Computed values

2H-MoS2 in P63/mmc, Ta on Mo's site next to interstitial H, 2H polytype, at the measured lattice, charge 0, C2v symmetry by RPBE → mean distance from H to 2 Mo neighbours (for the defect's H) 1.832 Å